Simulation summary

Compound  System  Method  Remark  a_iso(⁶⁷Zn) [MHz]  Axial hyperfine parameter b(⁶⁷Zn) (where A∥ = a + 2b) [MHz]
B4 OZn  defect pair of a N substitutional on O and a Cu substitutional on Zn (NO–CuZn), charge -1, spin 1/2, about C3v symmetry, nucleus: Zn with 4 O at 1.95 to 1.98 Å, 3.25 Å from the atom with the most spin, mean of 3 alike  r²SCAN on HSE06 geometries  the isotropic part lacks core polarization  2.06  0.45